Computed values

When cubic TaPtCuAl (space group F-43m, No. 216) is calculated with EAM (force field) (remark: without LO-TO splitting), the highest zone-center phonon frequency is 220 cm-1. When tetragonal HgSnSe2 (space group P4/mmm, No. 123) is calculated with MGGAC, the density of states within about 0.2 eV of the Fermi level is 0.203 states/eV per atom and the mean Fermi velocity is 8.728 10⁵ m/s. We ran DFT-LDA on zinc-blende MnN (space group F-43m) and found that its density of states within about 0.2 eV of the Fermi level is 0.522 states/eV per atom and its mean Fermi velocity is 1.469 10⁵ m/s. When cubic K4Ba4As3P (space group P-43m, No. 215) is calculated with r2SCAN meta-GGA, the static dielectric constant is 9.7. We ran DFT-LDA on tetragonal NaMg2AlS4 (space group I-42m, No. 121) (remark: doubtful: it includes the strain energy of another functional's geometry) and found that its formation energy is -1.39 eV/atom. When Mg5ZnSe2Te4 (space group P3m1) is calculated with r2SCAN0, the computed band gap is 3.41 eV. When Zn4Se3Te (space group R3m) is calculated with Stillinger-Weber (force field) (remark: without LO-TO splitting), the highest zone-center phonon frequency is 327 cm-1. We ran r2SCAN meta-GGA on tetragonal La2PdZnAs2O2 (space group P-4m2, No. 115) and found that its lowest optical phonon at the zone centre (negative if imaginary) is 55.56 cm⁻¹. When monoclinic InGaSe2Te (space group Cm, No. 8) (ε_biax = -2.25% in the (001) plane) is calculated with optPBE-vdW (remark: without LO-TO splitting), the highest zone-center phonon frequency is 279 cm-1. When trigonal LiBiH6 (space group P312, No. 149) is calculated with PET-MAD-S 1.6 (machine-learned potential), the formation energy is 0.53 eV/atom. When orthorhombic BaAgGe3 (space group Fmm2, No. 42) is calculated with PET-MAD-S 1.6 (machine-learned potential), the highest zone-centre vibration of the computed cell is 190.3 cm⁻¹. When monoclinic PtMnTe4 (space group P2/m, No. 10) is calculated with r2SCAN+rVV10 (remark: not the ground state), the formation energy is -0.40 eV/atom.